First-principles data

Crystal	Symmetry	Theory	Remark	Result
Fe4HfMg	F-43m, cubic	DFT-PBEsol	-	density of states within about 0.2 eV of the Fermi level 0.750 states/eV per atom; spin polarisation near the Fermi level 18.28 %; shear modulus (Hill average) 90.77 GPa; Young's modulus (Hill average) 230.6 GPa; elastic constant C11 269.9 GPa; elastic constant C12 116.1 GPa
SiSbSe3	R-3	rVV10	doubtful: the gap is so narrow that the bands may be inverted	hole mass (harmonic mean over directions) 0.212 m_e